DFT results

* defect complex of C_O and H near the interface of amorphous SiO$_{2}$ on amorphous InGaZnO$_{4}$, 2.5 Å into the amorphous InGaZnO4 from interface 2: HISS (remark: one site in one model; one charge is only metastable; the glass itself may hold the carrier; the passivant doesn't stay bonded at the defect; includes a wider rearrangement of the stack; an unsure charge correction; its depth differs with its charge; the same calculation in HSE06 missed its lab check) (+5/+4) charge transition level above the VBM of amorphous InGaZnO$_{4}$ 4.10 eV
* an O vacancy with added S near the interface of amorphous Al2O3 on amorphous InGaZnO4, 2.4 Å into the amorphous InGaZnO4 from interface 1: HSE06 (remark: one site in one model; the glass itself may hold the carrier; the passivant doesn't stay bonded at the defect; includes a wider rearrangement of the stack; an unsure charge correction; this method missed its lab check) (+6/0) charge transition level above the VBM of amorphous InGaZnO$_{4}$ 1.93 eV
* defect complex of C_O and H near the interface of amorphous HfO$_{2}$ on amorphous InGaZnO$_{4}$, 0.9 Å into the amorphous InGaZnO4 from interface 1: HISS (remark: one site in one model; a metastable level in HSE06; the glass itself may hold the carrier; includes a wider rearrangement of the stack; an unsure charge correction; the same calculation in HSE06 missed its lab check) (+4/+3) charge transition level above the VBM of amorphous InGaZnO$_{4}$ 2.66 eV